Computed values

1. Pt₂PdGe₂ in Amm2, #38, at 2.5 gigapascals: DFT (PBE) unit-cell edge length a 7.687 Å, b 3.403 Å, unit-cell edge length c 12.40 Å, calculated density 13.14 g/cc, average nearest-neighbor distance 2.566 Å, average distance from the Pd site to its 10 nearest neighbors 2.750 Å